Calculated properties

ZnIn4P4S [R3m]
functional: r²SCAN and r²SCAN+rVV10
static dielectric constant ε0: 12.1

ordered In0.75Al0.25Sb [P-43m]
functional: r²SCAN and r²SCAN+rVV10
static dielectric constant ε0: 15.2

Ag5AuF4 [Cm]
functional: r2SCAN
static dielectric constant ε0: 10.9

Cs2AgBiCl6 double perovskite
functional: r²SCAN and r²SCAN+rVV10
static dielectric constant ε0: 10.1

Bi3AuO6 [P2/m]
functional: r2SCAN
static dielectric constant ε0: 49.2

BaAl2S4 [Cccm]
functional: r²SCAN and r²SCAN+rVV10
static dielectric constant ε0: 7.4

alpha-Si3N4 [P31c]
functional: r2SCAN
static dielectric constant ε0: 7.7
measured: static permittivity 7.68 (α, CVD, at 35 GHz, density 3.15 g/cm3)

ordered Cd0.875Zn0.125Te [F-43m]
functional: r²SCAN and r²SCAN+rVV10
static dielectric constant ε0: 10.5

Sr6InCr(BO3)6 [R-3]
functional: r²SCAN+U and HSE06
static dielectric constant ε0: 9.6

BaCo(SeO3)2 [Pnma]
functional: r²SCAN+U and HSE06
static dielectric constant ε0: 9.2

Ge(TeO3)2 [P21/c]
functional: r2SCAN
static dielectric constant ε0: 8.3

K2CO3 [P21/c]
functional: r2SCAN
static dielectric constant ε0: 6.2
measured: static permittivity 5.6 (288 K, at 100 MHz)

Ag6TeO6 [R-3]
functional: r2SCAN
static dielectric constant ε0: 14.2

Na2SeO3 [P21/c]
functional: r2SCAN
static dielectric constant ε0: 6.4

Cs3CdCl5 [I4/mcm]
functional: r²SCAN and r²SCAN+rVV10
static dielectric constant ε0: 7.0

Cu6TaVS8 [P-4m2]
functional: r2SCAN
static dielectric constant ε0: 6.6

hexagonal LaPO4
functional: r2SCAN
static dielectric constant ε0: 8.4
measured: LaPO4 (P21/c): static permittivity 11.1 (ceramic, microwave frequency)

Cu(IO3)2 [P21/m]
functional: r²SCAN+rVV10 and HSE06
static dielectric constant ε0: 10.8

CdBeTe2 [I-42d]
functional: r²SCAN and r²SCAN+rVV10
static dielectric constant ε0: 9.9

ordered W0.75Mo0.25Te0.5Se1.5 [P-6m2]
functional: r²SCAN and r²SCAN+rVV10
static dielectric constant ε0: 13.4

MgMnGeO4 [Pnma]
functional: r²SCAN+U and HSE06
static dielectric constant ε0: 8.6

ordered CdSe0.5S0.5 [P3m1]
functional: r²SCAN and r²SCAN+rVV10
static dielectric constant ε0: 9.2

dolerophanite (Cu2O(SO4))
functional: r²SCAN and HSE06
static dielectric constant ε0: 9.0

Ag2CdSiSeS3 [Cm]
functional: r2SCAN
static dielectric constant ε0: 9.3

Li2Ta4O11 [R-3c]
functional: r2SCAN
static dielectric constant ε0: 49.0

Dy2Cu(SO4)2(TeO3)2 [P-1]
functional: r²SCAN and HSE06
static dielectric constant ε0: 9.2

Na2B2Se7 [C2/c]
functional: r2SCAN
static dielectric constant ε0: 11.6

SrAg2SiSe2S2 [C2]
functional: r2SCAN
static dielectric constant ε0: 13.5

Zn3Al2Te6 [R3]
functional: r²SCAN and r²SCAN+rVV10
static dielectric constant ε0: 9.9

Ag(AsF6)F [Pnma]
functional: r²SCAN and HSE06
remark: has imaginary modes
static dielectric constant ε0: 4.7

LiMgPdSn-type TiFeCoAl
functional: r2SCAN
static dielectric constant ε0: 53.0

Cs2SeCl6 [Fm-3m]
functional: r²SCAN and r²SCAN+rVV10
static dielectric constant ε0: 6.5